DFT results

With HSE06, we obtain for a (100) film of ScAlGe (about 8 Å thick (on the ordered crystal's own axes), with Tl for the outermost Al) a density of states within about 0.2 eV of the Fermi level of 0.374 states/eV per atom.

With r2SCAN, we obtain for the (110) FeVTa$_{2}$ surface in Fm-3m, cubic (d$_{slab}$ = 4.3 Å) a work function of 4.53 eV.

With WC, we obtain for Re incorporated on the Sn sublattice in chalcopyrite cadmium tin phosphide (1 in every 10 substituted) a theoretical gap between filled and empty levels of 0.130 eV.

Calculations on the (10-10) Rh$_{3}$Y$_{2}$Si surface in P6$_{3}$/mmc, hexagonal (d$_{slab}$ = 9.5 Å) with HSE06 yield a theoretical band gap of 0.00 eV.

With HSE06, we obtain for Bi substituting for Y (next to 2 As and 4 Se) in Y4AsSe3 in I4/mmm (1 in 16) a density of states within about 0.4 eV of the Fermi level of 0.323 states/eV per atom.

With WC, we obtain for the (001) Cu$_{2}$Ge surface in P4/nmm, tetragonal (d$_{slab}$ = 11.9 Å) (remark: doubtful: it includes the strain energy of another functional's geometry) a surface energy of 1.08 J/m2.

With PET-OMAD-S (machine-learned potential), we obtain for the (11-20) Al$_{4}$Cu$_{2}$Ti surface in R3m, rhombohedral (d$_{slab}$ = 4.2 Å) a surface energy of 1.45 J/m2.

With r2SCAN, we obtain for Co$_{6}$WTa$_{3}$ in P1, triclinic a mean distance from W to its 8 nearest neighbours of 2.586 Å.

With TASK, we obtain for AuCs$_{2}$P in Cmcm, orthorhombic a mean electron mass of 0.43 m_e.

Calculations on Se substituting for Te (next to 3 Ca and 3 La) in CaLa3Te4 in P63/mmc (3.12% Se) with HSE06 yield a density of states within about 0.4 eV of the Fermi level of 0.458 states/eV per atom.

Calculations on V2CdBr6 in C2/m with HSE06+D3 (remark: not the ground state) yield a largest spin moment on one atom of 2.688 μB.

With r2SCAN, we obtain for Be incorporated on the Pt sublattice in PtTe in R-3m, rhombohedral (1 in every 14 substituted) (remark: doubtful: it includes the strain energy of another functional's geometry) a substitution energy of 1.41 eV.

With r2SCAN, we obtain for MnMgTeSe in Pmm2, orthorhombic a largest spin moment on one atom of 4.334 μB and an energy of mixing from MgMnTe2 and MgMnSe2 in the P-4m2 structure of 16.69 meV/atom.

With r2SCAN, we obtain for Pt$_{3}$IrLa$_{2}$Si$_{4}$ in P-4m2, tetragonal a density of states within about 0.4 eV of the Fermi level of 0.455 states/eV per atom.

Calculations on Al$_{4}$AgNi$_{3}$ in P4/mmm, tetragonal with SevenNet-l3i5 (machine-learned potential) yield an elastic constant C44 of 21.45 GPa, a Poisson's ratio (Hill average) of 0.406, a longitudinal speed of sound in a polycrystal of 5.458 km/s, a transverse speed of sound in a polycrystal of 2.168 km/s and an elastic Debye temperature of 308.9 K.

With r²SCAN+SOC, we obtain for Cu substituting for Au in Y3Ru2Au in P4/mmm (1 in 4) a substitution energy of 1.43 eV.

With r2SCAN, we obtain for the (001) Sn$_{2}$Nb surface in I4/mmm, tetragonal (d$_{slab}$ = 4.6 Å) a density of states within about 0.2 eV of the Fermi level of 0.956 states/eV per atom.

Calculations on AgCuIn2Te4 in I-42m, No. 121 with N12 yield an energy of formation of -0.22 eV/atom.

Calculations on the (001) HfLi$_{2}$Na$_{2}$O$_{4}$ surface in C2/m, monoclinic (d$_{slab}$ = 6.1 Å) with r2SCAN yield a surface energy of 0.52 J/m2.

With AM05, we obtain for a neutral Mg-on-Ca antisite in LaMg$_{2}$Ca in Fm-3m, cubic (supercell size: 32 atoms, reference: pure elements) (remark: doubtful: it includes the strain energy of another functional's geometry) a defect formation energy of 0.24 eV.

With HSE06, we obtain for the (100) surface of Y4SiGeS2 in I-4m2 (11.3 Å film) a density of states within about 0.2 eV of the Fermi level of 0.120 states/eV per atom.

With HSEsol, we obtain for chromium selenide bromide (CrSeBr) in P3m1, trigonal a net moment of 1.00 μB/atom.

With r²SCAN+rVV10, we obtain for cobalt(II) fluorosulfate (CoS$_{2}$O$_{6}$F$_{2}$) in P-3, trigonal a volume of 12.8 Å³/atom.

With HSE06, we obtain for a neutral O vacancy (site 6 of 7) in lithium titanium pyrophosphate (LiTiP$_{2}$O$_{7}$) in P2$_{1}$, monoclinic (44 atoms per supercell) (remark: doubtful) a theoretical widest gap near the Fermi level of 3.044 eV.

With r2SCAN, we obtain for neutral interstitial Ar in ZnSc$_{3}$O in Pm-3m, cubic (40 atoms per supercell) a largest shift of a host atom of 0.628 Å.

With SevenNet-0 (machine-learned potential), we obtain for S incorporated on the Cl sublattice (site 2 of 4) in ordered Ga$_{0.5}$Al$_{0.5}$Cl$_{2}$ in P2$_{1}$/c, monoclinic (1 in every 16 substituted) (remark: doubtful: it includes the strain energy of another functional's geometry) a substitution energy of 1.92 eV.

With optPBE-vdW, we obtain for CdSn3Se4 in P4/mmm (remark: doubtful: it includes the strain energy of another functional's geometry) an energy of formation of -0.46 eV/atom.

With HSE06, we obtain for the (010) Ga$_{4}$InNAs$_{4}$ surface in Cm, monoclinic (d$_{slab}$ = 7.8 Å) a theoretical smallest direct gap of 1.773 eV.

Calculations on Sn incorporated on the Mg sublattice (13-fold site) in GaMg$_{2}$ in P-62m, hexagonal (1 in every 18 substituted) with PBEsol (remark: doubtful) yield a density of states within about 0.4 eV of the Fermi level of 0.345 states/eV per atom.

With BEEF-vdW, we obtain for the (110) Co$_{4}$NbTi$_{5}$ surface in P4/mmm, tetragonal (d$_{slab}$ = 8.3 Å) (remark: doubtful) a work function of 4.25 eV.

With r2SCAN, we obtain for a neutral Sn-on-Ir antisite (4-fold site) in SnGaIr$_{2}$Ba in P4/nmm, tetragonal (supercell size: 30 atoms, reference: pure elements) a defect formation energy of 1.20 eV.

Calculations on Ag3PSe4 in Pmn21 with HSE12 yield a theoretical band gap of 1.76 eV.